First-principles data

GaAs(110) slab, initially bare, with F surface coverage of 11.8 atoms per square nanometre, surface area of 1.35 nm² per cell / r2SCAN+rVV10 (remark: a rebuilt layer, which a real surface needn't reach; from a provisional projection) / average F–Ga ICOHP of added F bonded to 2 Ga -4.62 eV / average F–Ga ICOBI of added F atoms coordinated to 2 Ga 0.40